First-principles data

r²SCAN+rVV10 with HSE06 band edges gives a Cs2S3(110)/Si(111) heterostructure a valence offset (film less substrate) of -0.725 eV and a conduction offset (film less substrate) of 0.576 eV.
r²SCAN+rVV10 with HSE06 band edges gives an AlAs(100)/SiO2(001) [I-42d] heterostructure, fit 2 a valence offset (film less substrate) of 4.27 eV and a conduction offset (film less substrate) of -1.57 eV.
r²SCAN+rVV10 with HSE06 band edges predicts that a TiO2(110) [P42/mnm]/In4Sn3O12(01-1) heterostructure has a valence offset (film less substrate) of 0.162 eV and a conduction offset (film less substrate) of 0.756 eV.
r²SCAN+rVV10 with HSE06 band edges predicts that a tetragonal ZrO2(001)/Sr2B2O5(101) heterostructure, fit 3 has a valence offset (film less substrate) of -2.30 eV and a conduction offset (film less substrate) of -2.78 eV.
r²SCAN+rVV10 with HSE06 band edges gives a SiS2(110)/SnO2(100) heterostructure, fit 2 a valence offset (film less substrate) of 2.10 eV and a conduction offset (film less substrate) of 3.13 eV.
r²SCAN+rVV10 with HSE06 band edges gives a tetragonal HfO2(100)/SiC(110) [F-43m] heterostructure a valence offset (film less substrate) of -3.21 eV and a conduction offset (film less substrate) of 0.873 eV. When the interface of HfO2 with SiC (4H) is measured, the conduction band offset is 1.1 eV (HfO2's edge is the higher). When the interface of SiC with HfO2 (amorphous) is measured, the valence band offset is 1.74 eV (in size, film, approximate).
r²SCAN+rVV10 with HSE06 band edges gives a cubic SrZrO3(100)/ZnFe2O4(100) heterostructure a valence offset (film less substrate) of 0.932 eV and a conduction offset (film less substrate) of 2.89 eV.
r²SCAN+rVV10 with HSE06 band edges predicts that a LiI(100)/Si(110) heterostructure, fit 2 has a valence offset (film less substrate) of -1.82 eV and a conduction offset (film less substrate) of 2.03 eV.
r²SCAN+rVV10 with HSE06 band edges gives an Ag2BaSnS4(010)/Ba2PCl(0001) heterostructure a valence offset (film less substrate) of -0.662 eV and a conduction offset (film less substrate) of -1.16 eV.
r²SCAN+rVV10 with HSE06 band edges predicts that a Ba2ZrO4(110)/TaON(100) heterostructure has a valence offset (film less substrate) of 0.135 eV and a conduction offset (film less substrate) of 1.67 eV.
r²SCAN+rVV10 with HSE06 band edges predicts that an InP(110)/NaAlF4(010) heterostructure has a valence offset (film less substrate) of 4.27 eV and a conduction offset (film less substrate) of -3.64 eV.
r²SCAN+rVV10 with HSE06 band edges predicts that P42/mnm SnO2(110) on Pm-3m SrTiO3(110) has a valence offset (film less substrate) of -0.966 eV and a conduction offset (film less substrate) of -1.45 eV. As measured, the interface of SnO2 with SrTiO3 has a valence band offset of 0.85 eV (SrTiO3's edge is the higher).
r²SCAN+rVV10 with HSE06 band edges predicts that an As2Te3(100)/MgB7(001) heterostructure has a valence offset (film less substrate) of 0.911 eV and a conduction offset (film less substrate) of -0.577 eV.
r²SCAN+rVV10 with HSE06 band edges gives an YPtSb(110)/TiS3(10-1) heterostructure a valence offset (film less substrate) of 0.975 eV and a conduction offset (film less substrate) of 0.531 eV.
r²SCAN+rVV10 with HSE06 band edges gives a SrBiO3(10-1)/SrCl2(110) heterostructure a valence offset (film less substrate) of 2.39 eV and a conduction offset (film less substrate) of -3.17 eV.
r²SCAN+rVV10 with HSE06 band edges predicts that a Pb2ZrTiO6(100) [perovskite (110)]/NaTmS2(10-14) heterostructure, fit 2 (remark: 4f levels left out) has a valence offset (film less substrate) of -0.526 eV.